| Compound | System | Method | Remark | Stable charge with the Fermi level at the CBM of 4H-SiC [e] |
|---|---|---|---|---|
| C_i near the SiO₂/4H-SiC interface, polar (0001) and (000-1) faces | 2.1 Å into the amorphous SiO2 from interface 1, the Si face, (0001), of 4H-SiC against SiO2, bonded to 1 O at charge +2, bonded to 1 H + 1 O + 1 Si at charge -1 | HISS | one site in one model; shallow levels aren't counted; its rebonding leaves an atom further out short of a bond; the defect moves or rebonds away from this site; its depth differs with its charge | 0.00 |